Task: estimate the PBEsol on r2SCAN geometries result for sodium impurity atoms dissolved in HfC (hafnium carbide) (space group Fm-3m) (Δμi ≤ 0 and vacancy E_f ≥ 0 as the only bounds on the rich limits, no limits from other compounds) (remark: the same calculation in r2SCAN missed its lab check; this route is in doubt).
Answer: equilibrium activation energy of diffusion by Hf vacancies, from its most stable site (Hf-rich) 10.94 eV and equilibrium activation energy of diffusion by Hf vacancies, from its most stable site (C-rich) 9.72 eV